| compound | space group | system | method | computed bandgap energy [eV] |
|---|---|---|---|---|
| ZnCdMgSe3 | P6_3mc | at p = 6 GPa | GW (G0W0@HSE06) | 2.87 |